Calculated properties

formula; space group; method; result
C18H17N3OS; P-1; r2SCAN+rVV10; "absolute value of the nuclear quadrupole coupling constant of sulfur 26.9 MHz; frequency of the uppermost S NQR line 14.3 MHz"
BaMgRhGa2; P4/mmm; DFT-r2SCAN; "absolute value of the nuclear quadrupole coupling constant of magnesium 20.4 MHz; frequency of the uppermost Mg NQR line 6.11 MHz; V_zz(Rh) 1.50 ×10²¹ V/m²; asymmetry parameter η of the Rh EFG tensor 0.00; V_zz(Ga) -18.1 ×10²¹ V/m²; asymmetry parameter η of the Ga EFG tensor 0.39"